Computed values

crystal  case  theory  remark  vertical level above valence band of amorphous Si3N4 (charge 0 to -1) [eV]  relaxation energy after the vertical transition (charge 0 to -1) [eV]  mass-weighted displacement ΔQ between the charge states (0/-1) [amu^½ Å]
N vacancy near the interface of SiO2 on Si3N4  d = 5.0 Å from interface 2 into a-Si3N4, local coordination 3 × Si  HSE06  one site in one model; a metastable level; the glass itself may hold the carrier; this method missed its lab check; includes rebonding  3.28  2.33  6.1